Calculated properties

Within r2SCAN, a Ga atom (bonded to 4 O; 3.81 Å from the defect) at an O vacancy (charge +2; the missing O was bonded to 2 Ga and 1 Zn; nearest metals Ga at 2.0 Å, Ga at 2.4 Å, Zn at 2.9 Å, Ga at 3.0 Å and Zn at 3.7 Å) in amorphous GaZnO_x (Ga/Zn = 2/1) (remark: such values missed their lab check; a learned potential made the glass; includes a lasting rearrangement of the glass) is found to have a nuclear quadrupole coupling constant C_Q of ⁷¹Ga of 22.5 MHz and a quadrupolar asymmetry parameter ηQ of 0.43. Within LAK on r2SCAN geometries, a Ga atom (bonded to 4 O; 2.57 Å from the defect) at interstitial H (charge -1; as a hydroxyl; nearest metals Ga at 2.5 Å, Ga at 2.6 Å, Ga at 2.8 Å, Ga at 3.0 Å and Ga at 3.2 Å) in amorphous InGaO_x (In/Ga = 1/5) (remark: such values missed their lab check; a learned potential made the glass; metals trap two of the electrons, and in HSE06 such forms are almost never as stable as charge +1; includes a lasting rearrangement of the glass) is found to have a nuclear quadrupole coupling constant C_Q of ⁷¹Ga of 23.8 MHz. Within r2SCAN, a Ga atom (bonded to 5 O at 1.83 to 2.05 Å) (the higher in coupling of 2 such) in amorphous GaZnO_x (Ga/Zn = 5/1) (defect-free, quenched sample 8) (remark: such values missed their lab check; a learned potential made the glass) is found to have a nuclear quadrupole coupling constant C_Q of ⁷¹Ga of -15.6 MHz and a quadrupolar asymmetry parameter ηQ of 0.39.